Q: What does PBE give for Na2O3Te (space group Pma2, #28) (-0.75% uniaxial strain along [100])?
A: The calculated lowest direct bandgap is 3.218 eV.

Q: What does PBE give for MoSe6SnTa (space group P3m1, #156)?
A: The DOS within ~0.2 eV of E_F is 0.385 states/eV per atom.

Task: estimate the r2SCAN result for Ge2Pt2Th (space group P4/nmm, #129) (+2% biaxial strain in the (001) plane) (remark: doubtful).
Answer: E(ε) − E(0) 7.680 meV/atom

Task: estimate the PBEsol result for rutile HfO2 (+1.6% biaxial strain in the (001) plane, other dimensions held).
Answer: calculated E_gap 3.78 eV
As measured, unstrained HfO2 (phase not stated) has a band gap of 5.5 eV.